| Crystal | Symmetry | Case | Theory | Result |
|---|---|---|---|---|
| Pt2CuZn intermetallic | I4/mmm | (001) surface, half a plane of CuZn termination above 2 Pt | r²SCAN | perpendicular relaxation of the outermost copper atoms away from the slab's central plane -0.25 Å; perpendicular relaxation of the outermost zinc atoms away from the slab's central plane -0.30 Å |
| vanadium selenide V5Se4 | C2/m | (100) surface, Se termination above V | r²SCAN | perpendicular relaxation of the outermost selenium atoms away from the slab's central plane -0.02 Å |
| calcium platinum silicide CaPtSi | P2_1/c | (010) surface, Pt termination above CaSi | r²SCAN | perpendicular relaxation of the outermost platinum atoms away from the slab's central plane -0.19 Å |
| scandium carbide Sc4C3 | I-43d | (110) surface, half a plane of C termination above C and Sc | r²SCAN | perpendicular relaxation of the outermost carbon atoms away from the slab's central plane -0.44 Å |